DFT results

crystal  space group  case  theory  remark  result
Mg5NiO6  C2/m  neutral O vacancy (site 1 of 2), 36-atom cell  DD-r2SCANH  -  theoretical energy gap between occupied and unoccupied states 3.588 eV; total spin moment per cell 6 μ_B; maximum local spin moment 1.749 μ_B
intermetallic BaAgBi  P63/mmc  Sb_Bi defect, 1 in every 8 substituted  hybrid DFT (HSE06)  -  theoretical energy gap between occupied and unoccupied states 0.076 eV
ordered Zr0.5Ti0.5GeTe  P4mm  -  hybrid DFT (HSE06)  -  theoretical energy gap between occupied and unoccupied states 0.089 eV
double perovskite Sr2AlTaO6  Fm-3m  vanadium replacing Ta, 1 in every 4 substituted  hybrid DFT (HSE06)  -  theoretical energy gap between occupied and unoccupied states 3.108 eV
titanium sulfide (TiS3)  -  S_Ti[0] defect in a sheet, 32 atoms per supercell  HSE12s  -  theoretical energy gap between occupied and unoccupied states 0.431 eV
niobium vanadium oxide (NbVO5)  C2/m  Ti_Nb defect, 1 in every 6 substituted  DD-r2SCANH  -  theoretical energy gap between occupied and unoccupied states 3.290 eV; total spin moment per cell 1 μ_B; maximum local spin moment 0.808 μ_B
ordered InAs0.5Sb0.5  I-42d  -  DFT (PBEsol)  -  theoretical energy gap between occupied and unoccupied states 0.000 eV
stannite-type Cu2ZnGeTe4  -  -  revPBE0  -  theoretical energy gap between occupied and unoccupied states 1.042 eV
Ag3 Br1 Se3 Te1  R3m  As_Se defect, 1 in every 12 substituted  DD-r2SCANH  -  theoretical energy gap between occupied and unoccupied states 1.286 eV; total spin moment per cell 1 μ_B; maximum local spin moment 0.328 μ_B
strontium arsenide (Sr2As)  I4/mmm  P_As defect, 1 in every 10 substituted  r2SCAN+D3(BJ)-ATM  -  theoretical energy gap between occupied and unoccupied states 0.000 eV
Hf2S3Se  P3m1  Cl substituting for S (site 1 of 3), 1 in 12  r2SCAN+D3(BJ)  -  theoretical energy gap between occupied and unoccupied states 0.000 eV
Ge1 Li2 O4 Zn1  Pmn21  V_Ge[0] defect, 32 atoms per supercell  DD-r2SCANH  -  theoretical energy gap between occupied and unoccupied states 4.803 eV; total spin moment per cell 4 μ_B; maximum local spin moment 0.838 μ_B
As2 Ga6 In6 N9 P1  P3m1  far configuration  hybrid DFT (HSE06)  -  theoretical energy gap between occupied and unoccupied states 0.000 eV
B11 Pd1 Si4  P1  dopant pair: middle  hybrid DFT (HSE06)  doubtful: the k-points may have missed a band edge, or a crossing of bands  theoretical energy gap between occupied and unoccupied states 0.134 eV
ordered Ta0.375Nb0.625P  Amm2  V_P[0] defect (site 3 of 6), 32 atoms per supercell  rev-vdW-DF2  -  theoretical energy gap between occupied and unoccupied states 0.000 eV
hafnium zirconium sulfide (HfZr2S6)  P-3m1  Zr_Hf[0] defect, 36 atoms per supercell  DFT (LDA)  -  theoretical energy gap between occupied and unoccupied states 0.000 eV